Computed values

| Formula | Case | Method | Remark | s-projected atomic spin population (PAW sphere) [electrons] | l = 1 projected spin population in the atom's PAW augmentation sphere [electrons] |
|---|---|---|---|---|---|
| a-InGaZnO4 cooled at a rate of 270 × 10¹² K/s | O atom (neighbours Ga at 1.86 Å (which has 4 O), In at 2.14 Å (4 O), In at 2.14 Å (5 O); 2.61 Å from the defect) at an O vacancy (charge +1; the missing O was bonded to 2 In, 1 Ga and 1 Zn; nearest metals Ga at 1.9 Å, Zn at 2.0 Å, In at 2.2 Å, In at 2.3 Å and Ga at 3.7 Å) | r²SCAN | a learned potential made the glass; it may ionize in a larger cell; this form is never the stable one in HSE06 | 0.013 | 0.019 |